Within r2SCAN meta-GGA, hexagonal HfTiO₂ (P6̄) is found to have a modulus of rigidity of 140 GPa and an elastic modulus of 348 GPa. tetragonal Y₂Ti₂O₅S₂ (I4/mmm) was studied in GGA-PBE, where its modulus of rigidity equals 61 GPa and its elastic modulus equals 159 GPa. Within r2SCAN meta-GGA, tetragonal La₂GaGe₂ (P4/mbm) is found to have a modulus of rigidity of 32 GPa and an elastic modulus of 81.6 GPa. Within r2SCAN meta-GGA, RbNaTa2O6 (P4/mmm) is found to have a modulus of rigidity of 119.1 GPa and an elastic modulus of 300 GPa. Within r2SCAN+rVV10, orthorhombic TlCuO₂ (Cmcm) is found to have a modulus of rigidity of 13 GPa and an elastic modulus of 35 GPa. hexagonal ScBeGe (P6₃/mmc) was studied in r2SCAN meta-GGA, where its modulus of rigidity equals 86 GPa and its elastic modulus equals 200 GPa. Within r2SCAN+rVV10, monoclinic TlBO₂ (P2₁) is found to have a modulus of rigidity of 12 GPa and an elastic modulus of 30 GPa. Within r2SCAN+rVV10, CaMn2Sb2 (P-3m1) is found to have a modulus of rigidity of 28 GPa and an elastic modulus of 70 GPa. Within r2SCAN+rVV10, orthorhombic CsP₂ON₃ (Imma) is found to have a modulus of rigidity of 75.3 GPa and an elastic modulus of 181 GPa. Within r2SCAN meta-GGA, tetragonal NbBeSi (P4/nmm) is found to have a modulus of rigidity of 104 GPa and an elastic modulus of 259 GPa. elpasolite Cs2NaYF6 (Fm-3m) was studied in r2SCAN meta-GGA, where its modulus of rigidity equals 21 GPa and its elastic modulus equals 53 GPa. Within GGA-PBE, La3Cr2N6 (I4/mmm) (no spin) is found to have a modulus of rigidity of 76 GPa and an elastic modulus of 197 GPa. Within r2SCAN+rVV10, rhombohedral KGdO₂ (R3̄m) is found to have a modulus of rigidity of 52 GPa and an elastic modulus of 131 GPa. Within GGA-PBE, orthorhombic ZrIrGe (Pnma) is found to have a modulus of rigidity of 89 GPa and an elastic modulus of 230 GPa. rhombohedral KC₂N₃ (R3) was studied in r2SCAN+rVV10, where its modulus of rigidity equals 34 GPa and its elastic modulus equals 87 GPa. V6ReHg (Pm-3) was studied in r2SCAN meta-GGA, where its modulus of rigidity equals 92 GPa and its elastic modulus equals 241 GPa.